{"compound": "LaIrAsO", "space_group": "P4/nmm, no. 129", "method": "DFT-LDA", "near-Fermi-level density of states (DOS, window half-width ≈ 0.2 eV) [states/eV per atom]": 0.309}
{"compound": "ZrIn2Ga", "space_group": "I4/mmm, no. 139", "method": "SCAN+rVV10", "cell volume per atom [A^3/atom]": 20.2}